Computed values

AlEt3 adsorbed on dried amorphous SiO2, with strained, exposed Si and 1.4 free OH per nm², molecularly adsorbed at 0.69 per nm² by r2SCAN+rVV10 (remark: one small patch, and a learned potential made the glass; the surface is metastable, as it has a lower form; at best metastable, as a reacted form is lower in r2SCAN+rVV10) → length of the shortest adsorbate-to-surface Al-O bond 2.05 angstrom, largest change in Al–C bond distance upon adsorption 0.022 angstrom